According to rev-vdW-DF2 on r2SCAN+rVV10 geometries, the reaction Ta-N + HBr → Ta-Br + H-N of one molecule with one Ta-N bond in a-Ta3N5 (one representative scissile bond (2.12 Å), attacked Ta centre bound to 6 N, leaving-group N bound to 4 Ta at 88°, 99° and 171° to the scissile bond) (remark: not checked against measurements; a learned potential made the glass; other bonds change too; the search is unsure in glasses with a metal) has an E(pre-reaction complex) − E(empty glass) − E(free molecule) of 3.78 eV.

At the PBE0-D3(BJ) on r2SCAN+rVV10 geometries level, the reaction Ge-Se + H2O → Ge-OH + H-Se of one molecule with one Ge-Se bond in a-GeSe (at a typical bond of length 2.37 Å, where the Ge under attack has 2 Se and 2 Ge neighbors and the departing Se has 2 Ge, at 107° to the bond) (remark: not checked against measurements; a learned potential made the glass; other bonds change too) shows an E(pre-reaction complex) − E(empty glass) − E(free molecule) of 0.56 eV.